Computed values

crystal & space group & system & method & remark & result \\
\hline
protolysis of Rh(C4H6)Cp with CH3OH in the gas phase, yielding Rh(CH2CHCHCH2)(CH3O) + CpH & - & - & transition-state theory with Eckart tunneling on PBE0-D3(BJ)//ωB97X-D3(BJ) & the same calculation in ωB97M-V missed its lab check on rates & base-10 logarithm of the limiting high-pressure rate constant k_∞ in cm³ molecule⁻¹ s⁻¹ at 100 °C -33.1; base-10 logarithm of the limiting high-pressure rate constant k_∞ in cm³ molecule⁻¹ s⁻¹ at 200 °C -28.5; base-10 logarithm of the limiting high-pressure rate constant k_∞ in cm³ molecule⁻¹ s⁻¹ at 300 °C -26.0; base-10 logarithm of the limiting high-pressure rate constant k_∞ in cm³ molecule⁻¹ s⁻¹ at 400 °C -24.2 \\
Al2SbAs & P-4m2 & interstitial Au, an ordered alloy, in the growth that favours it most, with chemical potentials relative to the elements of -0.42 eV for Au & r2SCAN+rVV10 with HSE06 band edges & a lower state may be missing; not checked against measurements & E_f(q = +1, E_F = E_VBM) 1.30 eV; E_f(q = -1, E_F = E_VBM) 3.34 eV; ΔH_f (E_F = E_VBM + E_g/2) 1.96 eV \\